Calculated properties

| crystal | space group | case | theory | remark | result | experiment |
|---|---|---|---|---|---|---|
| In3 S5 Tl1 | #12 | at T = 300 K | r2SCAN | - | lattice thermal conductivity within one 100 nm grain (a) 0.43 W/(m K); lattice thermal conductivity within one 100 nm grain (b) 1.1 W/(m K); lattice thermal conductivity within one 100 nm grain (c) 0.57 W/(m K) | - |
| As4 Cd1 Ga4 S1 | #160 | - | r2SCAN | signs depend on the cell's orientation | Pockels coefficient (r33) -2.86 pm/V; Pockels coefficient (r22) 2.15 pm/V; Pockels coefficient (r51) 1.72 pm/V; Pockels coefficient (r13) 1.64 pm/V | - |
| hexagonal nickel nitride | - | - | r2SCAN | - | calculated band gap 0.00 eV | - |
| Mn1 O6 Pt1 Sb1 | #15 | - | r²SCAN+U | - | vibrational free energy (50 K) 73 meV/atom; vibrational free energy (100 K) 72 meV/atom; vibrational free energy (200 K) 64 meV/atom; vibrational free energy (298 K) 50 meV/atom; vibrational free energy (600 K) -27 meV/atom; vibrational free energy (1000 K) -185 meV/atom | - |
| orthorhombic vanadium(III) phosphate | #63 | - | r²SCAN+U | - | rms displacement along one axis at 298 K (V) 0.063 Å; rms displacement along one axis at 298 K (P) 0.059 Å; rms displacement along one axis at 298 K (O) 0.076 Å | - |
| Mg3ZrTi2N6 | C2/m | - | r2SCAN | has imaginary modes | most imaginary phonon frequency -42 cm-1; highest phonon frequency 721 cm-1 | - |
| CuVO4 | Imma | - | HSE06+SOC | - | undoped conductivity over relaxation time (a, 900 K) 9.6e-05 ×10¹⁸ per Ω m s; undoped conductivity over relaxation time (b, 900 K) 0.00032 ×10¹⁸ per Ω m s; undoped conductivity over relaxation time (c, 900 K) 2.1e-05 ×10¹⁸ per Ω m s | - |
| SrCa2N2 | P-3m1 | holes | HSE06+SOC | - | Seebeck coefficient at 300 K (doping 1e+18 per cm³) 666 μV/K; Seebeck coefficient at 300 K (doping 1e+19 per cm³) 468 μV/K; Seebeck coefficient at 300 K (doping 1e+20 per cm³) 274 μV/K; Seebeck coefficient at 300 K (doping 1e+21 per cm³) 109 μV/K | - |
| Ga1 Ir1 Mg1 Ti1 | #216 | - | r2SCAN | signs depend on the cell's orientation | electrons' part of the Pockels coefficient (r41) -0.24 pm/V | - |
| La2 Mg1 Ni1 O6 | #148 | - | r²SCAN+U | - | mean phonon frequency (La) 130 cm-1; mean phonon frequency (Mg) 365 cm-1; mean phonon frequency (Ni) 376 cm-1; mean phonon frequency (O) 410 cm-1 | - |
| tantalum dioxide | #88 | - | r2SCAN | - | mean phonon frequency (Ta) 175 cm-1; mean phonon frequency (O) 442 cm-1 | - |
| Y2Ga2Te | R-3m | - | PBEsol+SOC | - | resistivity rise at 300 K 0.36 % per K; resistivity at 77 K 4.8 μΩ cm; resistivity of 8nm wire along best of three axes at 300 K 75 μΩ cm; current weighted mean free path at 300 K 14 nm; Drude lifetime at 300 K 23 fs; electronic thermal conductivity by Wiedemann Franz at 300 K 25 W/(m K) | - |
| Hf2 Pt4 Sb4 Zr1 | #121 | at T = 300 K | r2SCAN | - | frequency below which heat is carried in 100 nm grains (50%) 56 cm-1; frequency below which heat is carried in 100 nm grains (90%) 133 cm-1 | - |
| Hf1 Nb15 | #221 | - | r2SCAN | - | resistivity rise at 300 K 0.35 % per K; resistivity at 77 K 6.7 μΩ cm; resistivity of 8nm wire along best of three axes at 300 K 42 μΩ cm; current weighted mean free path at 300 K 1.6 nm; Drude lifetime at 300 K 2.4 fs; electronic thermal conductivity by Wiedemann Franz at 300 K 21 W/(m K) | - |
| HfOS | P213 | holes | HSE06+SOC | - | highest power factor over relaxation time (300 K) 6.6 ×10¹⁰ W/(m K² s); highest power factor over relaxation time (600 K) 20 ×10¹⁰ W/(m K² s); highest power factor over relaxation time (900 K) 36 ×10¹⁰ W/(m K² s) | - |
| shandite-type Ni3Sn2S2 | #166 | - | r2SCAN | - | states at Fermi level with spin-orbit coupling 0.40 per eV per atom | - |
| Mn2SnSe4 | Pnma | at 300 K | r²SCAN+rVV10 | - | lattice thermal conductivity 1.2 W/(m K); isotopically pure lattice thermal conductivity 1.3 W/(m K); lattice thermal conductivity in 100 nm grains 0.97 W/(m K); lattice thermal diffusivity 0.76 mm²/s; isochoric heat capacity 1.63 MJ/(m³ K); heat capacity weighted anharmonic linewidth percent of frequency 3.7 | - |
| indium tellurate | #150 | - | r2SCAN | - | largest longitudinal e 0.16 C/m²; largest longitudinal d 1.1 pC/N; largest shear d 2.5 pC/N; size of hydrostatic d 0.0 pC/N; largest longitudinal g 11.0 mV m/N; largest thickness coupling k2 0.1 % | - |
| Al5 Co1 Sc1 | #123 | - | r2SCAN | - | mean phonon frequency (Sc) 239 cm-1; mean phonon frequency (Co) 225 cm-1; mean phonon frequency (Al) 271 cm-1 | - |
| Ba1 Co1 F4 | #9 | - | PBEsol+U | - | elastic constant (C11) 145 GPa; elastic constant (C12) 41.2 GPa; elastic constant (C13) 66.7 GPa; elastic constant (C22) 71.0 GPa; elastic constant (C23) 38.2 GPa; elastic constant (C33) 82.6 GPa | - |
| Ca2 La1 N4 Ta1 | #31 | - | r2SCAN | - | volume 17.6 Å³ per atom | - |
| Hg1 Mg1 Se2 | #160 | at T = 300 K | r²SCAN+rVV10 | - | frequency below which heat is carried in 100 nm grains (50%) 68 cm-1; frequency below which heat is carried in 100 nm grains (90%) 97 cm-1 | - |
| AgBiS2 | R-3m | electrons | HSE06+SOC | - | Seebeck coefficient at 900 K (doping 1e+18 per cm³) 43 μV/K; Seebeck coefficient at 900 K (doping 1e+19 per cm³) -309 μV/K; Seebeck coefficient at 900 K (doping 1e+20 per cm³) -191 μV/K; Seebeck coefficient at 900 K (doping 1e+21 per cm³) -80 μV/K | - |
| B4 Fe2 Mo1 | #71 | - | r2SCAN | - | rms displacement along one axis at 298 K (Mo) 0.047 Å; rms displacement along one axis at 298 K (Fe) 0.057 Å; rms displacement along one axis at 298 K (B) 0.062 Å | - |
| Ag2 Cd1 Se4 Si1 | #121 | - | HSE06+SOC | - | undoped Seebeck coefficient (a, 900 K) -512 μV/K; undoped Seebeck coefficient (c, 900 K) -684 μV/K | - |
| As2 Mg4 O1 | #139 | - | r2SCAN | without LO-TO splitting | highest zone-center phonon frequency 518 cm⁻¹ | - |
| BaFe2(PO4)2 | P1 | at 300 K | r²SCAN+U | - | median free path (heat carriers) 12 nm; median speed (heat carriers) 2.6 km/s; median lifetime (heat carriers) 4.8 ps | - |
| NH4NaPO3F·H2O | #7 | - | r²SCAN+rVV10 | - | formation energy -1.52 eV per atom | - |
| Fe2 O5 Sr3 | #71 | - | r²SCAN+U | - | highest phonon frequency 644 cm-1; highest longitudinal phonon frequency at gamma 632 cm-1; mean phonon frequency 260 cm-1; Debye temperature of the mean phonon frequency 499 K; widest phonon gap 0 cm-1; zero point energy 48.4 meV/atom | - |
| Cd1 Cu2 Ge1 Se3 Te1 | #8 | free holes | r²SCAN+SOC | The undoped crystal's own electrons and holes change the coefficient by 10 μV/K or more up to 10¹⁸ per cm³ at 300 K, up to 10¹⁹ at 600 K and up to 10²⁰ at 900 K, and the second set's often at heavier doping and lower temperature too. Those values, of which some even have their sign reversed, hang on the gap, and on giving electrons and holes the same relaxation time. r2SCAN usually makes a gap too narrow. HSE06 gives these bands a gap of 0.72 eV | Seebeck coefficient at 900 K (doping 1e+18 per cm³) -86 μV/K; Seebeck coefficient at 900 K (doping 1e+19 per cm³) -11 μV/K; Seebeck coefficient at 900 K (doping 1e+20 per cm³) 253 μV/K; Seebeck coefficient at 900 K (doping 1e+21 per cm³) 144 μV/K | - |
| MnHfF6 | R-3 | - | r²SCAN+U | without LO-TO splitting | highest zone-center phonon frequency 642 cm⁻¹ | - |
| alunite (KAl3(SO4)2(OH)6) | - | - | HSE06 | - | electronic permittivity 2.47; refractive index 1.57; birefringence 0.021; reflectance below the gap 0.049; electronic polarisability 19.1 Å³ per formula unit | size of the birefringence = 0.02 (alunite, at 589 nm, uniaxial positive) |